DFT results

reaction Al(N(CH3)2)I2* → AlI2* + N(CH3)2* on Al-terminated D023-ZrAl3(110) by harmonic transition-state theory on rev-vdW-DF2 (remark: this method missed its lab check on barriers) -> log10 kf(200 °C) in s⁻¹ 6.8, log10 kf(300 °C) in s⁻¹ 8.0, log10 kf(400 °C) in s⁻¹ 8.8, log10 of the reverse reaction rate per site in s⁻¹ at unit coverages and 300 °C 6.1, log10 of the reactive uptake coefficient per gas-surface collision at T = 300 °C 0.0
amorphous oxide of Ga and Zn in the atomic ratio 5:1, Zn atom (neighbours O at 1.96, 1.98, 2.01 and 2.03 Å; nearest metal Zn at 3.06 Å; 2.44 Å from the defect) at interstitial H (charge 0; as unbonded H; nearest metals Zn at 2.4 Å, Ga at 2.6 Å, Ga at 2.7 Å, Ga at 2.7 Å and Ga at 2.8 Å) by r2SCAN (remark: a learned potential made the glass; this form is never the stable one in HSE06) -> l = 0 component of the spin population in the atom's PAW augmentation sphere -0.003 electrons, p contribution to the atom's net spin in its projector augmented-wave (PAW) sphere -0.003 electrons, atomic d spin population ρd within the PAW radius 0.002 electrons
interstitial C near the interface between nitrided SiO2 and the polar faces of 4H-SiC, 5.5 Å into the amorphous SiO2 from interface 1, the Si face, (0001), of 4H-SiC against nitrided SiO2, bonded to 1 O + 1 Si at charge +2, bonded to 1 O + 2 Si at charge -1 by HISS (remark: one site in one model; a metastable level in HSE06; includes a wider rearrangement of the stack; the same calculation in HSE06 missed its lab check) -> Et − Ev (+2/+1), 4H-SiC 1.01 eV, Et − Ev (+1/0), 4H-SiC 0.57 eV
AlH(CH3)2* → Al(CH3)2* + H* on F-precovered, Al-terminated Al3Ti(110) (15.0 F/nm²), supercell area of 1.4 nm² by optB88-vdW//rev-vdW-DF2 (remark: the same calculation in rev-vdW-DF2 missed its lab check on clean surfaces' barriers; the layer has a lower arrangement that the search missed; the saddle has no imaginary mode on a rigid slab; the surface itself rearranges; may include a further rebuilding of the surface; any barrier to entering the layer is left out) -> saddle-point energy with respect to the gaseous reactant -0.95 eV
Ge [Fd-3m], Ge_i at the core of the undissociated screw dislocation, Burgers vector 1/2⟨110⟩, line along ⟨110⟩, core structure: glide set, reconstructed with a double period, one defect per 16.1 Å of line by r2SCAN -> distance r from the core center, most stable site, charge state 0 0.8 Å, ΔV/V (Voronoi) of its most favorable site in the clean core (q = 0) 4.4 %
SrF2 (111), reaction Sr(py)* + pyridine(g) → Sr(py)2* (py = pyridine) at a top Sr atom (originally bonded to 7 F), 1.29 nm² supercell by RPBE//r²SCAN+rVV10 (remark: not checked against measurements; a state may be metastable; crowded by its periodic images) -> ΔE_rxn for the ligand-uptake step 0.65 eV
Si-I, defect pair of Se on a lattice site and Ni at an interstitial site (Se_{Si}–Ni_{i}), charge +2, atom: Ni with 5 Si at 2.31 to 2.42 Å and 1 Se at 2.33 Å, part of the defect by HSE06 ΔSCF on r²SCAN geometries (remark: such values missed their lab check, which had only other elements; one k-point can split like atoms by about 0.3 eV) -> Ni 2p BE shift referenced to the Ni_i defect with charge 0 0.85 eV
amorphous oxide with a metal composition of In:Ga:Zn = 4:1:1, Zn atom (bonded to 4 O; 3.59 Å from the defect) at an O vacancy holding one H (charge -1; as H on metal; the missing O was bonded to 2 In, 1 Ga and 1 Zn; nearest metals Zn at 2.0 Å, In at 2.2 Å, In at 2.3 Å, Ga at 2.5 Å and Ga at 3.3 Å) by HSE06 on r²SCAN geometries (remark: such values missed their lab check; a learned potential made the glass; it may ionize in a larger cell; metals trap two of the electrons, and in HSE06 such forms are almost never as stable as charge +1; the sign means little, as η is near 1) -> zinc-67 quadrupolar coupling C_Q -23.8 MHz
H3PO4-induced Hf–O bond scission in HfF3-OSi(OH)3 (a cluster representing hafnium silicate) in water, 1 M etchant, 3 extra explicit solvent waters, competing path to the lowest found, bond from metal to incoming group forms first by ωB97M-V/C-PCM//B3LYP-D4 (remark: this method missed its lab check; the metal has fewer neighbors than in many solids, so may react far more easily than its film; the metal may hold too few waters; ωB97M-V's barriers on metals are below measured ones; forms with a further bridge, which can be much lower, were left out) -> ΔG‡(25 °C, largest rise from reactants or any earlier minimum) 48.1 kJ/mol
[Sn(C2H8N2)(C2H9N2)(OH)]²⁺ in aqueous solution, distorted seesaw, singlet, ligand bound by 3 amine N, protonated at amine N; ligand, in any protonation state: ethylenediamine by B3LYP-D4/C-PCM with no outer waters -> shortest Sn–N(amine) bond length 2.352 Å, longest Sn–amine N bond length 2.556 Å, Sn–O(hydroxo) bond length 2.128 Å
bare W(110), C atom (bonded to 2 H and 2 C; C-C 1.51 to 1.52 Å) of intact adsorbed BuSH, coverage 0.88 per nm² by r²SCAN on r²SCAN+rVV10 geometries (remark: at best metastable, as a reacted form is lower) -> ground-state Bader charge of C 0.04 e, atoms-in-molecules (AIM) charge on C with the core vacancy present and its charge counted -1.07 e, change in adsorbate Bader electron population from the ground state to the core-hole state (overestimates electron transfer) 0.45
ScCp3 adsorbed on Al/Sc-terminated Al3Sc(111) precovered with 2.5 CH3CH(CH2)CH3 per nm², 2.03 nm² cell by rev-vdW-DF2 -> q_Bader(ads) -0.25 e, work-function difference between the surface with and without the adsorbate -0.59 eV, largest harmonic frequency of the adsorbed species 3160 cm-1